HSE06 predicts that N on O's site in monoclinic HfO2 (space group P21/c) (on the O site with 3 Hf neighbours at a mean 2.08 Å, net spin 1 μB at charge +2 and 0 μB at charge +1, in a metastable form at charge +2) (remark: one charge is never the lowest (negative U); such values missed their lab check) has an emission FWHM at 0 K for electron capture in charge state +2 of 0.58 eV.